{"compound": "FeSi-type RuSi", "space_group": "P213", "system": "(001) surface, 11.7 Å film", "method": "DFT-LDA", "work function [eV]": 4.9}
{"compound": "LiSc2Ga2", "space_group": "P4/mbm", "system": "(100) slab, 13.7 Å thick film", "method": "DFT-LDA", "work function [eV]": 3.7}
{"compound": "CrTe", "system": "(10-10)-oriented slab, t ≈ 10 Å, outermost Te atoms replaced with Se", "method": "DFT-LDA", "work function [eV]": 4.5}
{"compound": "CoCuSbAs", "space_group": "P3m1", "system": "(11-20) slab, 7.6 Å thick film", "method": "DFT (PBE)", "work function [eV]": 4.4}
{"compound": "Nb2W3Mo2", "space_group": "C2/m", "system": "(100) slab, 4.9 Å thick film", "method": "DFT-LDA", "work function [eV]": 4.2}
{"compound": "NbWSe4", "space_group": "Cm", "system": "atomically thin sheet, 2-layer slab", "method": "rev-vdW-DF2", "work function [eV]": 5.6}
{"compound": "Pb4SnSeTe4", "space_group": "Imm2", "system": "(100) surface, 6.9 Å film", "method": "DFT (PBE)", "remark": "doubtful", "work function [eV]": 4.3}
{"compound": "FeCoSi4", "space_group": "R-3m", "system": "(11-20) slab, 5.7 Å thick film", "method": "DFT (PBE)", "remark": "doubtful", "work function [eV]": 4.8}
{"compound": "ZrS2", "system": "neutral zirconium-site vacancy in a sheet, -0.75% in-plane biaxial strain, 36-atom supercell", "method": "DFT (r2SCAN)", "work function [eV]": 6.8}
{"compound": "CoSn2", "space_group": "I4/mcm", "system": "(101) slab, 10.2 Å thick film", "method": "DFT (PBEsol)", "work function [eV]": 4.4}
{"compound": "TiTaSi4", "space_group": "P21/m", "system": "(010) slab, 7.2 Å thick film", "method": "DFT-LDA", "work function [eV]": 4.4}
{"compound": "SrMg", "space_group": "Pm-3m", "system": "(110) slab, 8.9 Å thick film", "method": "DFT (PBE)", "work function [eV]": 2.8}
{"compound": "CoFe", "space_group": "Cmmm", "system": "(010) slab, 4.0 Å thick film", "method": "DFT (PBEsol)", "work function [eV]": 5.0}
{"compound": "FeTi2S4", "space_group": "C2/m", "system": "(001) surface, 10.0 Å film", "method": "DFT (PBE)", "remark": "doubtful", "work function [eV]": 4.8}
{"compound": "FeGa2S4", "system": "copper replacing iron in a sheet, 1/4 substitution", "method": "DFT (PBEsol)", "work function [eV]": 4.4}
{"compound": "NiCu3", "space_group": "R-3m", "system": "(11-20) slab, 6.2 Å thick film", "method": "DFT-LDA", "work function [eV]": 4.8}
{"compound": "WMo2Si6", "space_group": "C222", "system": "(001) slab, 13.2 Å thick film", "method": "optB88-vdW", "work function [eV]": 4.4}
{"compound": "SrZrAg2Ga2", "space_group": "Imm2", "system": "(100) slab, 8.6 Å thick film", "method": "DFT-LDA", "work function [eV]": 3.3}
{"compound": "PtNiSi2", "space_group": "Pmn21", "system": "(100) slab, 7.0 Å thick film", "method": "DFT (r2SCAN)", "work function [eV]": 4.9}
{"compound": "AuCu2", "space_group": "P-3m1", "system": "(11-20) slab, 6.8 Å thick film", "method": "DFT (PBE)", "work function [eV]": 4.8}
{"compound": "HfSeTe", "space_group": "P-3m1", "system": "sheet, 4 layers", "method": "PBE+D3(BJ)", "work function [eV]": 4.8}
{"compound": "1T-PtSe2", "space_group": "P-3m1", "system": "sheet, 5 layers", "method": "optB88-vdW", "work function [eV]": 5.0}
{"compound": "FeCo2Ni3", "space_group": "P4mm", "system": "(110) surface, 3.5 Å film", "method": "AM05", "work function [eV]": 4.5}
{"compound": "HfPdBi", "space_group": "I4mm", "system": "(110) surface, 11.9 Å film", "method": "rev-vdW-DF2", "work function [eV]": 4.1}
{"compound": "hexagonal diamond Sn", "space_group": "P63/mmc", "system": "(0001) surface, 15.4 Å film, hydrogen-capped", "method": "PBE+D3", "work function [eV]": 4.5}
{"compound": "Ta2NbN3", "space_group": "P-62m", "system": "(10-10) slab, 4.4 Å thick film", "method": "DFT (PBE)", "work function [eV]": 4.2}
{"compound": "Hf2Al3", "space_group": "Fdd2", "system": "(100) slab, 9.5 Å thick film", "method": "DFT-LDA", "work function [eV]": 4.2}
{"compound": "Ti2PbBiO6", "space_group": "R3", "system": "atomically thin sheet, 2-layer slab", "method": "rVV10", "remark": "doubtful", "work function [eV]": 3.0}
{"compound": "hexagonal MnCoGe", "space_group": "P63/mmc", "system": "(11-20) surface, 8.2 Å film", "method": "optB86b-vdW", "work function [eV]": 4.8}
{"compound": "Hf2Ti2C3N", "space_group": "R-3m", "system": "(11-20) slab, 4.7 Å thick film", "method": "DFT-LDA", "work function [eV]": 3.7}
{"compound": "Ta3B4", "space_group": "Immm", "system": "(010) slab, 4.9 Å thick film", "method": "DFT (PBEsol)", "work function [eV]": 4.6}
{"compound": "VO2(R)", "system": "(100) slab, 4.6 Å thick film", "expt.": "VO2 (P21/c): work function 4.81 eV", "method": "DFT (PBE)", "work function [eV]": 5.5}